Q: What does DFT (r2SCAN) give for orthorhombic TiVB4 in Immm?
A: The net magnetic moment μ is 0.00 Bohr magnetons per atom.

Task: estimate the hybrid DFT (HSE06) result for orthorhombic Zn2AlO2N in Cmc21.
Answer: calculated direct band gap 3.04 eV, density 4.99 g cm⁻³ and ΔE vs. competing phases 53 meV atom⁻¹

Task: estimate the HSE06, as a correction to r²SCAN+rVV10 result for a (001)-oriented surface of tetragonal BaWO4.
Answer: ionization energy (HSE06) 8.08 eV and hybrid-functional (HSE06) electron affinity at the most stable facet 1.67 eV

Task: estimate the hybrid DFT (HSE06) result for tetragonal MgGaAlSe4 in I-4.
Answer: calculated band gap 3.18 eV

Q: What does DFT (r2SCAN) give for a (001)-oriented surface of monoclinic PtTe5 in P2/m?
A: The E_surf is 0.09 J/m².

Task: estimate the DFT-PBEsol result for a (10-13)-oriented surface of hexagonal Ta4Ni3 in P6/mmm (NSP calculation).
Answer: E_surf 2.69 J/m²

Q: What does DFT (r2SCAN) give for a (010)-oriented surface of monoclinic Ag2HgGeS4 in Pc?
A: The E_surf is 0.19 J/m².

Task: estimate the r²SCAN+rVV10 result for tetragonal Zn2SiSe4 in I-4.
Answer: density 4.93 g cm⁻³, ΔE vs. competing phases 13 meV atom⁻¹ and cohesive energy of the solid 3.38 eV atom⁻¹

Q: What does DFT (r2SCAN) give for orthorhombic Zr2ZnIn3 in Cmmm?
A: The volume is 20.8 Å³/atom.

Task: estimate the r²SCAN+rVV10 result for rhombohedral Mg(CH5N3)6(BH4)2 in R-3.
Answer: formation energy -0.29 eV atom⁻¹

Task: estimate the DFT (r2SCAN) result for Li2CdGeS4 in Pmn21.
Answer: shear elastic modulus 18 GPa and Young's modulus 47 GPa

Q: What does r²SCAN+rVV10 give for monoclinic GaAlTe3 in Cc?
A: The density is 5.06 g cm⁻³, the ΔE vs. competing phases is 2 meV atom⁻¹ and the cohesive energy of the solid is 3.31 eV atom⁻¹.

Q: What does DFT (r2SCAN) give for a (110)-oriented surface of orthorhombic Ti11Co4Ga9 in Cmmm?
A: The E_surf is 1.85 J/m².

Task: estimate the DD-RSH-CAM with spin-orbit coupling result for triclinic KSbSe2 in P-1.
Answer: calculated band gap 2.38 eV

Q: What does DFT (r2SCAN) give for a (211)-oriented surface of cubic ScHf3N in Pm-3m?
A: The E_surf is 1.90 J/m².

Experimentally, Li2BaSnS4 (I-42m) has a band gap of 3.07 eV (tetragonal).
Q: What does G0W0 with spin-orbit coupling give for Li2BaSnS4 in I-42m?
A: The calculated band gap is 4.35 eV.

Task: estimate the DFT-PBEsol result for the (011) surface of Ni7PdSi8 in P-1 (no spin).
Answer: E_surf 1.96 J/m²

Task: estimate the DFT (LDA) result for a (111)-oriented surface of tetragonal Zr2PdSb3 in P-4m2.
Answer: electron work function 4.51 eV

Q: What does r²SCAN+U give for triclinic CuNi9O10 in P-1?
A: The formation energy is -1.17 eV atom⁻¹.

Task: estimate the r²SCAN+rVV10 result for Ag2ZnSiTeSe3 in Cm.
Answer: net magnetic moment μ 0.00 Bohr magnetons per atom

Q: What does DFT (r2SCAN) give for orthorhombic Sr2Pd10H in Cmm2?
A: The net magnetic moment μ is 0.00 Bohr magnetons per atom.

Q: What does r²SCAN0 give for triclinic Sr16MoSi7O32 in P1?
A: The formation energy is -3.23 eV atom⁻¹.

Task: estimate the DFT (r2SCAN) result for RhSi31B16P16 in C2 (remark: the magnetic order is undecided).
Answer: net magnetic moment μ 0.01 Bohr magnetons per atom

Task: estimate the r²SCAN+rVV10 result for triclinic ordered Ta0.5Nb0.5Te2 in P1.
Answer: shear elastic modulus 26 GPa and Young's modulus 65 GPa